First-principles data

[PBEsol] SrRh2GeAs (I4mm): magnetic moment per atom = 0.00 μ_B/atom
[r²SCAN+rVV10] NbICl3 (Imm2): magnetic moment per atom = 0.00 μ_B/atom